Computed values

With HSE06 fit to orders, we obtain for Fe3 Ga1 Li4 O8 in No. 115 (transition: Néel) a mean-field Néel temperature by the fit to orders in HSE06 of 652 K and a Curie-Weiss temperature by the fit to orders in HSE06 of -572 K.